Task: estimate the GAM result for TiPt2In in Fm-3m (at the lattice parameters of TiNi2In) (remark: without LO-TO splitting).
Answer: highest zone-center phonon 260 cm-1

Q: What does HSE06 hybrid DFT give for ScRh3B2 in P6/mmm ([0001]–[1-100] shear strain: +1.5%)?
A: The lowest optical phonon at the zone centre (negative if imaginary) is -26.86 cm⁻¹.

Q: What does DFT (PBEsol) give for K2MgCdP2 in P-4m2?
A: The volume is 24.7 Å³/atom.

Q: What does HSE06 hybrid DFT give for NiAg2In in I4/mmm?
A: The lowest optical phonon at the zone centre (negative if imaginary) is 77.45 cm⁻¹.